Computed values

r2SCAN+rVV10 gives UTaO₅F (P-1) (orbitals: F O Ta U) a Ta d-projected weight of the highest occupied states in a free-standing layer of 0.0 %, a proportion of uranium s states at the top of the valence band of a free-standing single layer of 0.0 %, a U d-projected weight of the highest occupied states in a free-standing layer of 0.0 %, a share of U f at the top of a free layer's filled states of 26 %, a proportion of fluorine s states at the bottom of the conduction band of a free-standing single layer of 0.0 % and a F p contribution to the monolayer conduction band minimum of 0.0 %.